Simulation summary

Ba2P2TeO9 (space group P-1)
functional: DFT (r2SCAN)
vibrational contribution to the free energy at 50 K: 78 meV atom⁻¹
vibrational contribution to the free energy at 100 K: 75 meV atom⁻¹
vibrational contribution to the free energy at 200 K: 64 meV atom⁻¹
vibrational contribution to the free energy at 298 K: 45 meV atom⁻¹
vibrational contribution to the free energy at 600 K: -45 meV atom⁻¹
vibrational contribution to the free energy at 1000 K: -218 meV atom⁻¹